DFT results

La2H4Br (R-3m, rhombohedral) | r2SCAN+rVV10 | rigidity modulus: 39 GPa | E: 96 GPa
In0.6875Ga0.3125As0.75P0.25/In0.375Al0.625As0.75P0.25 heterojunction, pseudomorphic on InP(001) | HSE06 + spin-orbit coupling | conduction band lineup (second layer measured from the first layer): 0.790 eV | valence band lineup (first layer measured from the second layer): 0.238 eV | calculated E_g(first layer): 0.723 eV | calculated E_g(second layer): 1.75 eV
hexagonal Ti(10-11) contact on tetragonal MgSiAs2(100) | r2SCAN+rVV10 with HSE06 band edges (remark: this method failed a lab check: a barrier's change between two metals on one substrate) | n-type barrier height: 0.360 eV | p-type barrier height: 1.40 eV
cubic Fe4N(110) grown on cubic AlSb(110) | r2SCAN+rVV10 | shortest film–substrate distance: 2.49 Å | interfacial dipole energy: -0.518 eV